crystal & case & theory & remark & standard deviation of the complete electron paramagnetic resonance line shape from hyperfine coupling to indium, gallium and hydrogen nuclei [mT] & standard deviation of the full EPR spectrum due to In, Ga and H hyperfine splittings excluding the largest-contributing nucleus [mT] & spin PR (fraction of the ~170-atom supercell) \\
\hline
amorphous InGaZnO4 & interstitial H (charge 0; as H on metal; nearest metals Zn at 1.7 Å, In at 2.2 Å, Ga at 2.7 Å, Ga at 3.1 Å and Ga at 3.2 Å) & HSE06 on r2SCAN geometries & not checked against measurements; a learned potential made the glass; the structure isn't a minimum in HSE06; this form is never the stable one in HSE06 & 23.9 & 15.1 & 0.043 \\